HCO* on Ru(0001) | rev-vdW-DF2 (remark: this method missed its lab check; some starts fell apart, so it may be short-lived) | formation energy referenced to gas-phase CH$_{4}$, H$_{2}$O and H$_{2}$ 1.14 eV
chlorine substituting for oxygen in amorphous indium gallium zinc oxide (In:Ga:Zn = 4:2:3), mean across sites, E$_{F}$ at CBM, reservoirs ½Cl$_{2}$ and ½O$_{2}$ | HSE (remark: a learned potential made the glass; not checked against measurements; some of its traps are shallow in r2SCAN, and may ionise in a larger cell) | energy required to form the defect in charge state -1 3.60 eV
SiCl$_{2}$I on the Mo/Si-terminated (110) surface of tetragonal MoSi$_{2}$ | r²SCAN+rVV10//rev-vdW-DF2 (remark: the same calculation in rev-vdW-DF2 missed its lab check) | formation energy relative to HCl(g), SiH$_{4}$(g), HI(g) and H$_{2}$(g) -4.43 eV
N vacancy near the interface of Si$_{3}$N$_{4}$ deposited on the polar faces of Al$_{0.25}$Ga$_{0.75}$N, 3.4 Å into the amorphous Si3N4 from interface 1, the metal face, (0001), of Al0.25Ga0.75N against Si3N4, at a site bonded to 3 Si, Fermi level at the VBM of Al0.25Ga0.75N, against N2 molecules | HISS (remark: one site in one model; includes a wider rearrangement of the stack; not checked against measurements) | formation energy of the 0 charge state 5.76 eV | formation energy of the -1 charge state 9.31 eV
H interstitial near the m-HfO$_{2}$(001)/a-SiO$_{2}$ interface, 1.5 Å into the amorphous SiO2 from interface 1, bonded to 1 O at charge +1, bonded to 1 Si at charge -1, Fermi level at the VBM of monoclinic HfO2, against H2 molecules | r²SCAN (remark: one site in one model; the H stays a proton, with its electrons on the stack's own atoms; not checked against measurements) | formation energy of the 0 charge state 1.75 eV
CH$_{3}$CH$_{2}$CH$_{2}$CH on the γ-TiAl(110) surface terminated by Al | r²SCAN+rVV10//rev-vdW-DF2 (remark: the same calculation in rev-vdW-DF2 missed its lab check; the slab's lower magnetic state isn't used) | formation energy with CH$_{4}$(g) and H$_{2}$(g) as reference states 2.71 eV
RhO(chd) adsorbed on Rh(111), chd: 1,3-cyclohexadiene | r²SCAN+rVV10//rev-vdW-DF2 (remark: the same calculation in rev-vdW-DF2 missed its lab check; the slab's lower magnetic state isn't used) | formation energy ΔE$_{f}$ with respect to solid rhodium and gaseous CH$_{4}$, H$_{2}$O and H$_{2}$ 6.45 eV
N_O defect in a-In-Zn-O (In/Zn = 1/3), O site with nearest neighbors before doping at 2.08, 2.11, 2.35 Å (In) and 2.15 Å (Zn), E$_{C}$ − E$_{F}$ = 0, energies referred to ½N$_{2}$ and ½O$_{2}$ | DD-PBE0 (remark: a learned potential made the glass; not checked against measurements, and a related check on crystals missed; one site in one model) | energy required to form the defect in charge state +1 4.22 eV | energy required to form the defect in charge state -1 3.75 eV
Al(acac)I adsorbed on Al/Sc-terminated Al3Sc(111), acac: acetylacetonate | r²SCAN+rVV10//rev-vdW-DF2 (remark: the same calculation in rev-vdW-DF2 missed its lab check; some starts fell apart, so it may be short-lived) | formation energy referenced to solid Al and gas-phase CH$_{4}$, H$_{2}$O, HI and H$_{2}$ 1.47 eV
interstitial F in amorphous In-Ga oxide (In:Ga = 1:1), at a site where it rests at charge -1 as a fluoride ion, with F bonded to Ga at 2.02 Å, Ga at 2.06 Å, In at 2.40 Å, Fermi level at the conduction band minimum, against ½F2 | HSE06 (relaxed in HSE06) (remark: a learned potential made the glass; not checked against measurements; one site in one model) | energy required to form the defect in charge state -1 -2.91 eV
interstitial O in amorphous In-Ga-Zn oxide (In:Ga:Zn = 2:1:1), at a site where it rests at charge 0 as a peroxide ion, with O bonded to In at 2.25 Å, In at 2.38 Å, In at 2.43 Å, and O bonded to In at 2.27 Å, Ga at 2.34 Å, In at 2.47 Å, Fermi level at the conduction band minimum, against ½O2 | HSE (remark: a learned potential made the glass; not checked against measurements, and a related check on crystals missed; a single hole may be bound too weakly; one site in one model; includes a lasting rearrangement of the glass) | energy required to form the defect in charge state -1 0.23 eV
Al(acac)(CH3) adsorbed on Al-terminated θ-CuAl2(001), acac: acetylacetonate | rev-vdW-DF2 (remark: this method missed its lab check) | formation energy ΔE$_{f}$ with respect to solid aluminum and gaseous CH$_{4}$, H$_{2}$O and H$_{2}$ 2.39 eV
H interstitial in amorphous In-Ga-Zn-O (In:Ga:Zn = 5:1:6), mean over 5 sites with 3 In around the hydroxyl's O, Fermi level at the conduction band minimum, against ½H2 | HSE (remark: a learned potential made the glass; not checked against measurements) | energy required to form the defect in charge state +1 -0.99 eV
an O vacancy near the interface of amorphous HfO2 on amorphous InGaZn4O7, 0.6 Å into the amorphous InGaZn4O7 from interface 1, at a site bonded to 1 Ga + 1 Hf + 1 Zn, Fermi level at the VBM of amorphous InGaZn4O7, against O2 molecules | HSE (remark: one site in one model; not converged with the cell's size; not checked against measurements) | formation energy of the +1 charge state 2.09 eV
Cl_O defect in a-Ga-Zn-O (Ga/Zn = 1/2), at an O site with original bond lengths of 1.83 and 1.85 Å (Ga–O) and 1.99 Å (Zn–O), E$_{F}$ at the CBM, relative to ½Cl$_{2}$ and ½O$_{2}$ | r²SCAN (remark: a learned potential made the glass; not checked against measurements; one site in one model; in a larger cell the conduction band may take its electrons; includes a lasting rearrangement of the glass) | energy required to form the defect in charge state -1 3.70 eV
Ni(cyclo[CCHCHCHCH])(NO) adsorbed on Ni/Si-terminated NiSi(111) | RPBE//rev-vdW-DF2 (remark: the same calculation in rev-vdW-DF2 missed its lab check; some starts fell apart, so it may be short-lived) | formation energy referenced to solid Ni and gas-phase CH$_{4}$, NH$_{3}$, H$_{2}$O and H$_{2}$ 8.94 eV
NBN* on Ir(111) | rev-vdW-DF2 (remark: this method missed its lab check) | formation energy referenced to gas-phase NH$_{3}$, BH$_{3}$ and H$_{2}$ 0.41 eV
SiH2 adsorbed on Si-terminated NbSi2(10-12) | rev-vdW-DF2 (remark: this method missed its lab check) | formation energy with SiH$_{4}$(g) and H$_{2}$(g) as reference states -0.86 eV
CH$_{2}$CH$_{2}$OH* on Co(0001) | RPBE//rev-vdW-DF2 (remark: the same calculation in rev-vdW-DF2 missed its lab check) | formation energy referenced to gas-phase CH$_{4}$, H$_{2}$O and H$_{2}$ 2.95 eV
CNH adsorbed on Si-terminated HfSi(210) (axes b < c < a) | r²SCAN+rVV10//rev-vdW-DF2 (remark: the same calculation in rev-vdW-DF2 missed its lab check) | formation energy referenced to gas-phase CH$_{4}$, NH$_{3}$ and H$_{2}$ 1.88 eV
SiCH₃ adsorbed on the Si-terminated TiSi(210) surface (b < c < a) | r²SCAN+rVV10//rev-vdW-DF2 (remark: the same calculation in rev-vdW-DF2 missed its lab check) | formation energy referenced to gas-phase CH$_{4}$, SiH$_{4}$ and H$_{2}$ 0.29 eV
Al(EtCp)(CH3) adsorbed on Al/Ni-terminated NiAl(110) | r²SCAN+rVV10//rev-vdW-DF2 (remark: the same calculation in rev-vdW-DF2 missed its lab check) | formation energy referenced to solid Al and gas-phase CH$_{4}$ and H$_{2}$ 6.99 eV
CH$_{3}$C(CH)C(CH$_{2}$)CH$_{3}$ on Ru/Si-terminated RuSi(110) (CsCl prototype) | optB88-vdW//rev-vdW-DF2 (remark: the same calculation in rev-vdW-DF2 missed its lab check) | formation energy with CH$_{4}$(g) and H$_{2}$(g) as reference states 4.96 eV
SiOC(CH$_{3}$)(CHC(CH$_{3}$)(O)) on the Si-terminated PtSi(011) surface (b < a < c) | optB88-vdW//rev-vdW-DF2 (remark: the same calculation in rev-vdW-DF2 missed its lab check) | formation energy relative to CH$_{4}$(g), H$_{2}$O(g), SiH$_{4}$(g) and H$_{2}$(g) 2.90 eV
interstitial O in amorphous InGaZnO4, at a site where it rests at charge 0 as a peroxide ion, with O bonded to Ga at 1.84 Å, In at 2.18 Å, and O bonded to Zn at 1.98 Å, Zn at 2.02 Å, Fermi level at the conduction band minimum, against ½O2 | r²SCAN (remark: a learned potential made the glass; not checked against measurements, and a related check on crystals missed; a single hole may be bound too weakly; one site in one model) | energy required to form the defect in charge state -1 0.10 eV
interstitial N$_{2}$ in a-InGaZnO with In:Ga:Zn = 1:4:1, site: beside a void, form at q = 0: N$_{2}$ molecule, metal bonds: none on either N, E$_{C}$ − E$_{F}$ = 0 eV, reference: N$_{2}$(g) | HSE (remark: a learned potential made the glass; not checked against measurements; without dispersion; one site in one model) | energy required to form the defect in charge state 0 1.99 eV
NH2 adsorbed on Mo(321) precovered with 7.2 F per nm², 1.11 nm² cell | optB88-vdW//rev-vdW-DF2 (remark: the same calculation in rev-vdW-DF2 missed its lab check on clean surfaces) | formation energy with NH$_{3}$(g) and H$_{2}$(g) as reference states -1.29 eV | weakening of adsorption relative to the clean surface (positive if weaker) 0.45 eV
CoCp adsorbed on Co/Si-terminated CoSi2(110) | optB88-vdW//rev-vdW-DF2 (remark: the same calculation in rev-vdW-DF2 missed its lab check) | formation energy referenced to solid Co and gas-phase CH$_{4}$ and H$_{2}$ 4.37 eV
TiSi$_{2}$ [Fddd], V$_{\mathrm{Ti}}^{0}$ center, chemical-potential range limited by precipitation of the pure elements or by vacancies forming spontaneously, without other compounds as competing phases | optB86b-vdW on r²SCAN geometries (remark: not checked against measurements) | formation energy in the Ti-rich limit 3.96 eV | formation energy in the Si-rich limit 2.30 eV
interstitial-type O defect near the boundary of non-crystalline Al$_{2}$O$_{3}$ on non-crystalline InGa$_{3}$Zn$_{2}$O$_{8}$, 1.6 Å inside a-InGa$_{3}$Zn$_{2}$O$_{8}$ from interface 2, coordinated by 1 O (q = +2) or by 2 Ga and 1 Zn (q = -2), E$_{F}$ = E$_{V}$ of a-InGa$_{3}$Zn$_{2}$O$_{8}$, O$_{2}$ molecule reference | r²SCAN (remark: one site in one model; includes a wider rearrangement of the stack; not converged with the cell's size; not checked against measurements) | formation energy of the +2 charge state -0.30 eV
a-Ga-Zn-O (Ga:Zn = 5:1) containing an O_i defect, at a site where it rests at charge 0 as a peroxide ion, with O bonded to Ga at 1.82 Å, and O bonded to Zn at 1.92 Å, Ga at 1.92 Å, Fermi level at the conduction band minimum, against ½O2 | r²SCAN (remark: a learned potential made the glass; not checked against measurements, and a related check on crystals missed; a single hole may be bound too weakly; one site in one model) | energy required to form the defect in charge state -1 -0.40 eV
Ga on As's site near the interface of pseudomorphic Al0.25Ga0.75As on GaAs(001), 4.9 Å into the Al0.25Ga0.75As from interface 1, at a site bonded to 1 Al + 3 Ga, Fermi level at the VBM of GaAs, against α-Ga and grey As | HISS (remark: one site in one model; a hybrid's energy for a metal is a doubtful reference; not checked against measurements) | formation energy of the +1 charge state 3.07 eV | formation energy of the 0 charge state 3.11 eV | formation energy of the -1 charge state 3.66 eV | formation energy of the -2 charge state 4.57 eV